Task: estimate the DFT-LDA result for Se3 Te1 Zn4 (P$\bar{4}$3m).
Answer: calculated smallest direct gap 0.705 eV